Simulation summary

Calculations on wurtzite Al0.67Sc0.33N with Lu on 2.08% of the cation sites (stress-free, one quasi-random Al31Sc16LuN48 cell, single domain) with LDA (remark: not checked against measurements) yield a piezoelectric constant e33 of 2.90 C/m², a piezoelectric constant e31 of -0.81 C/m², a piezoelectric constant e15 of -0.25 C/m² and a piezoelectric constant e31,f of a clamped film of -3.09 C/m².
Calculations on a threefold-coordinated Ga atom with one dangling bond and three N neighbours, near the interface between Al2O3 and Al0.25Ga0.75N(0001) (0.9 Å into the Al0.25Ga0.75N from interface 1, the Ga face, (0001), of Al0.25Ga0.75N against Al2O3, total charge 0, reaction: Ga• + HF → Ga-F + H) with LC-ωPBE (remark: one path at one site in one model; the released atom ends up bonded, not free; the reactants have a lower arrangement; not checked against measurements) yield an energy of the initial state relative to the neutral dangling bond alone and HF in the gas of 0.47 eV.
Calculations on the reaction BuSH → C4H9S* + H* (by C-H scission; BuSH = butanethiol) on clean Ru(10-10) (lateral cell area: 0.92 nm²) with r²SCAN+rVV10 (remark: not checked against measurements; r2SCAN+rVV10's magnetism here may be an artefact) yield a reaction energy (from the separated reactants to the adsorbed products) of -2.49 eV.
With ωB97M-V//ωB97X-D3(BJ), we obtain for the gas-phase dissociative ionization e⁻ + InMeF → InMe + F⁺ + 2 e⁻ (remark: not checked against measurements) a thermochemical threshold energy at 0 K of 21.07 eV.
With r²SCAN+rVV10, we obtain for rutile TiO2 with 1 Zr for Ti in 8 formula units ((110) film at +2% biaxial strain, space group Cm, the ideal rutile cell's axes a ≤ b) (remark: not checked against measurements; functionals disagree on how polar it is; for one orientation of the dopants; the cell is polar, so this may be a frozen ferroelectric's response; its symmetry isn't settled; undoped rutile TiO2 comes out much too soft; includes local shifts around the defects) an ionic polarization from formal charges of 1.0 μC/cm².
With r²SCAN, we obtain for an O atom (bonded to 2 Ga and 1 Zn; 3.85 Å from the defect) at interstitial H (charge -1; as H on metal; nearest metals In at 1.9 Å, In at 2.0 Å, Ga at 2.6 Å, Ga at 3.1 Å and In at 3.1 Å) in amorphous phase of In-Ga-Zn-O with 2:2:1 cation stoichiometry (remark: such values missed their lab check; a learned potential made the glass; usually not the lowest form at this charge) a quadrupole coupling C_Q of ¹⁷O of 5.59 MHz and a field-gradient asymmetry η of 0.54.
With a collision-limit estimate on r²SCAN-D4//PBE0-D3(BJ) with Lindemann falloff, we obtain for the gas-phase reaction H2O2 → 2 OH (remark: not checked against measurements) a log10 of an upper bound on the rate constant in s⁻¹ (300 °C, in 100 Pa of N2) of -7.0.
With PW6B95-D3(BJ)//ωB97X-D3(BJ), we obtain for the gas-phase protolysis Ru(EtCp)(dmpd) + HCl → Ru(EtCp)Cl + Hdmpd (Hdmpd: 2,4-dimethyl-1,3-pentadiene, dmpd: 2,4-dimethylpentadienyl) (remark: the same calculation in ωB97M-V missed its lab check on activation energies) a transition-state enthalpy at 298 K (relative to the separated reactants, singlet path, step 1 of 2) of 19.0 kJ/mol.
With r²SCAN+rVV10//rev-vdW-DF2, we obtain for the surface reaction CH3CHCH_ads → CH3CHC_ads + H_ads on CoAl(110), Al/Co termination (remark: not checked against measurements; the slab's lower magnetic state isn't used) a reaction energy (each species adsorbed separately) of -0.59 eV.
Calculations on the reaction O-[C3H9Si]* + HfCpCl3 → O-Hf(C5H5)Cl2* + [C3H9Si]Cl (HfCpCl3 = trichloro(cyclopentadienyl)hafnium) at a full inhibitor layer of (dimethylamino)trimethylsilane (bound by SiMe3(NMe2) + H* → SiC3H9* + C2H7N; 2.8 per nm²), less one molecule per cell, on amorphous SiO2 film surface with an areal OH density of 4.1/nm² (lateral cell area: 1.45 nm²) with r²SCAN+rVV10 (remark: not checked against measurements; one patch of a glass that a learned potential made; the slab has a lower form) yield a transition-state energy (relative to the separated reactants) of 1.14 eV, an activation barrier (from the adsorbed state) of 1.89 eV, a reaction energy (from the separated reactants to the adsorbed products) of 0.07 eV and a reaction energy (from the separated reactants to the separated products) of -0.17 eV.
With harmonic transition-state theory on r²SCAN+rVV10//rev-vdW-DF2, we obtain for the reaction CNC(CH3)NCO* → CH3C(N)NC* + CO* on Ir(111) (remark: the same calculation in rev-vdW-DF2 missed its lab check on barriers) a log10 of the forward rate constant in s⁻¹ (200 °C) of 7.0, a log10 of the forward rate constant in s⁻¹ (300 °C) of 8.3, a log10 of the forward rate constant in s⁻¹ (400 °C) of 9.1 and a log10 of the backward rate constant in s⁻¹ (300 °C, per site at unit coverages) of 3.4.
With HSE06, we obtain for an Ag_Si center in diamond cubic elemental silicon [Fd-3m] (M_tot = 2 μ_B at q = +1, M_tot = 1 μ_B at q = 0) (remark: the spin is unsure; such values missed their lab check) a relaxation energy (charge +1, from the geometry of charge 0) of 0.08 eV, a Huang Rhys factor (charge +1, from the geometry of charge 0) of 4.8, an effective phonon energy (charge +1, along the +1/0 configuration coordinate) of 17 meV, a relaxation energy (charge 0, from the geometry of charge +1) of 0.09 eV, a Huang Rhys factor (charge 0, from the geometry of charge +1) of 5.5 and an effective phonon energy (charge 0, along the +1/0 configuration coordinate) of 17 meV.
Calculations on single Pb atom on freestanding 1T-ZrS2 monolayer with two S vacancies at nearest sites on opposite faces with RPBE on r²SCAN+rVV10 geometries (remark: not checked against measurements; may not be converged; the empty opening is metastable; assumes that the spin changes freely) yield a barrier to pass through the sheet from where it lands of 1.55 eV.
With rev-vdW-DF2, we obtain for the SiCl adlayer on the Si-terminated NiSi2(111) surface (simulation cell of 1.15 nm² in the surface plane) a work function (0.9 per nm²) of 4.97 eV, a mean Bader charge per adsorbate (0.9 per nm²) of -0.06 e, a work function (3.5 per nm²) of 4.96 eV, a mean Bader charge per adsorbate (3.5 per nm²) of 0.06 e, a work function (5.2 per nm²) of 4.97 eV and a mean Bader charge per adsorbate (5.2 per nm²) of 0.07 e.
With r²SCAN-D4//ωB97X-D3(BJ), we obtain for gaseous TiMeCl (name: chloro(methyl)titanium) (remark: not checked against measurements; a ground state's spin is unsure) an adiabatic electron affinity of 0.77 eV and an anion vertical detachment energy of 0.88 eV.
Calculations on the gas-phase reaction MoCl4 + SiH4 → MoHCl3 + SiH3Cl with transition-state theory on CCSD(T)//PBE0-D3(BJ) (remark: not checked against measurements; oxidative addition wasn't searched) yield a log10 of the rate per molecule in s⁻¹ under 100 Pa of the co-reactant (200 °C) of -7.4, a log10 of the rate per molecule in s⁻¹ under 100 Pa of the co-reactant (300 °C) of -5.5 and a log10 of the rate per molecule in s⁻¹ under 100 Pa of the co-reactant (400 °C) of -4.1.
Calculations on gaseous MgH(NEtMe)⁻ (doublet, anion of: (ethylmethylamido)hydridomagnesium) with ωB97X-D3(BJ) yield a zero-point energy of 3.082 eV.
With LAK with a full core hole on r²SCAN geometries, we obtain for an O atom (neighbours Zn at 1.84 Å (which has 3 O), Zn at 1.90 Å (4 O), In at 2.07 Å (6 O)) in low-density amorphous InGaZnO4 (4.75 g/cm³) (defect-free quenched configuration #3, spectral broadening 1 eV, measured ZnO peak used as the energy calibration standard) (remark: such values missed their lab check; a learned potential made the glass) an onset of the O K-edge absorption (where the cross-section reaches 0.25 Mb) of 531.52 eV, a centroid of the O K-edge absorption (over 528 to 548 eV) of 538.47 eV, a peak energy of the O K-edge absorption (1st of 3 peaks) of 533.2 eV, a peak energy of the O K-edge absorption (2nd of 3 peaks) of 537.8 eV and a peak energy of the O K-edge absorption (3rd of 3 peaks) of 541.5 eV.
With r²SCAN-D4//ωB97X-D3(BJ), we obtain for gaseous OsO⁺ (sextet, cation of: osmium monoxide) (remark: a ground state's spin is unsure) an electronic energy of the quartet relative to the sextet of 0.12 eV.
Calculations on a Pt_Ga center in CuAu-type InGaAs2 (M_tot = 0 μ_B at q = +1, M_tot = 1 μ_B at q = 0) with HSE06 (remark: the spin is unsure; such energies were too low in their lab check) yield a vertical emission energy if radiative (electron capture at charge +1) of 0.39 eV, a vertical photoionization energy (electron release from charge 0) of 0.55 eV, a vertical emission energy if radiative (hole capture at charge 0) of 0.08 eV and a vertical photoionization energy (hole release from charge +1) of 0.24 eV.
With r²SCAN+rVV10, we obtain for polar o-ZrO2 with 9.38% of the cations replaced by Mg and 4.69% of the O sites left vacant as compensation (fully relaxed Zr29Mg3O61 supercell, one special quasi-random structure) (remark: a more distorted form of the stress-free polar phase is lower) a mean Born effective charge of Mg of 2.27 e, a mean Born effective charge of Zr of 5.28 e and a mean Born effective charge of O of -2.62 e.
Calculations on gaseous Rh(allyl)(CO) (name: (allyl)(carbonyl)rhodium) with ωB97M-V without VV10//ωB97X-D3(BJ) (remark: not checked against measurements) yield a mean static electronic polarizability of 12.8 Å³.
With HSE06, we obtain for polar orthorhombic (Pca21) ZrO2 with Ta on 3.12% of the cation sites and N on 1.56% of the anion sites (stress-free, one quasi-random Zr31TaO63N cell, single domain, axis 1 the long one and 3 along the polarization as counted from fluorite) (remark: not checked against measurements) an elastic constant C11 of 350 GPa, an elastic constant C22 of 405 GPa, an elastic constant C33 of 401 GPa, an elastic constant C23 of 131 GPa, an elastic constant C13 of 99 GPa and an elastic constant C12 of 132 GPa.
With r²SCAN, we obtain for an In atom (bonded to 5 O; to 4 O without the defect; 3.53 Å from the defect) at an O vacancy holding one H (charge +1; as H on metal; the missing O was bonded to 3 In and 1 Zn; nearest metals Zn at 1.9 Å, In at 2.2 Å, In at 2.4 Å, In at 2.6 Å and In at 3.5 Å) in amorphous phase of In-Ga-Zn-O with 2:1:1 cation stoichiometry (remark: such values missed their lab check, which had only other elements; a learned potential made the glass) a quadrupole coupling C_Q of ¹¹⁵In of 261 MHz and a field-gradient asymmetry η of 0.67.
Calculations on isopropoxodimethylaluminium adsorbed on amorphous HfO2 film surface with an areal OH density of 6.7/nm² (in-plane cell area 1.19 nm², pressure of the gas 10 Pa) with transition-state theory on rev-vdW-DF2//r²SCAN+rVV10 (remark: not checked against measurements; includes a rearrangement of the surface; one patch of a glass that a learned potential made) yield a log10 of the equilibrium fractional coverage by the intact molecule, ignoring reactions (250 °C) of 0.0.
Calculations on a Si_S center in rhombohedral moly disulfide (at the 3a Wyckoff position with 3 Mo nearest neighbours, average distance 2.40 Å) with DD-RSH-CAM yield a distance from the Si atom to its nearest neighbour, Mo (charge 0) of 2.41 Å, a displacement of the Si atom from the lattice site (charge 0) of 0.03 Å, a distance from the Si atom to its nearest neighbour, Mo (charge -1) of 2.47 Å and a displacement of the Si atom from the lattice site (charge -1) of 0.07 Å.
With ωB97M-V//ωB97X-D3(BJ), we obtain for gaseous HfCl3(OH) (name: trichloro(hydroxo)hafnium) (remark: not checked against measurements) a vertical ionization energy of 11.66 eV, an adiabatic ionization energy of 11.06 eV, an adiabatic electron affinity of 0.66 eV and an anion vertical detachment energy of 2.14 eV.
With harmonic transition-state theory on optB88-vdW//rev-vdW-DF2, we obtain for the reaction AlH(CH3)2* → Al(CH3)2* + H* on Al-terminated θ-CuAl2(001) precovered with 21.9 Cu per nm² (1.46 nm² cell) (remark: the same calculation in rev-vdW-DF2 missed its lab check on clean surfaces' barriers; the layer has a lower arrangement that the search missed; the barrier may be too high, as the path starts above the reactants' lowest state; the surface itself rearranges; counts from the reactant's rearranged layer; the layer is metastable) a log10 of the reaction probability per collision from the gas (300 °C) of 0.0.
With LAK on r²SCAN geometries, we obtain for a Zn atom (neighbours O at 1.90, 1.95 and 1.99 Å; nearest metal Zn at 2.67 Å; 1.75 Å from the defect) with the most spin in its sphere at an O vacancy (charge +1; the missing O was bonded to 4 Zn; nearest metals Zn at 1.7 Å, Zn at 1.7 Å, Zn at 2.2 Å, Zn at 3.2 Å and Zn at 3.3 Å) in a-GaZnO (Ga:Zn = 1:2) (remark: not checked against measurements; a learned potential made the glass; the structure isn't a minimum in HSE06; the isotropic part lacks core polarization; this form is never the stable one in HSE06) an isotropic ⁶⁷Zn hyperfine coupling of 290 MHz, a principal ⁶⁷Zn hyperfine value (smallest in size) of 276 MHz, a principal ⁶⁷Zn hyperfine value (middle in size) of 279 MHz and a principal ⁶⁷Zn hyperfine value (largest in size) of 316 MHz.
Calculations on Si(NH2)(NHSiH3)3 + H2O → NH3 + Si(OH)(NHSiH3)3 (in water) (undissociated species, c = 1 mol/L, pure H2O as implicit solvent only) with ωB97M-V/C-PCM//B3LYP-D4 (remark: checked against only a few measurements) yield a Gibbs energy of reaction at 25 °C of -55.2 kJ/mol.
Calculations on gaseous TaCl2I⁻ (quartet, anion of: dichloroiodotantalum) with ωB97X-D3(BJ) yield a Hirshfeld charge on the Ta atom of 0.04 e, a Hirshfeld charge on each Cl atom of -0.34 e, a Hirshfeld charge on the I atom of -0.36 e, a Hirshfeld spin population on the Ta atom of 2.65, a Hirshfeld spin population on each Cl atom of 0.11 and a Hirshfeld spin population on the I atom of 0.14.
Calculations on the reaction O-[C4H12NSi]* + MoF6 → O-MoF5* + [C4H12NSi]F at a full inhibitor layer of bis(dimethylamino)dimethylsilane (bound by SiMe2(NMe2)2 + H* → SiC4H12N* + C2H7N; 1.8 per nm²), less one molecule per cell, on amorphous Al2O3 with 7.2 OH per nm² (1.11 nm² cell) with r²SCAN+rVV10 (remark: not checked against measurements; one patch of a glass that a learned potential made; other bonds change too; the slab has a lower form) yield a reaction energy (from the separated reactants to the adsorbed products) of -1.49 eV and a reaction energy (from the separated reactants to the separated products) of -0.65 eV.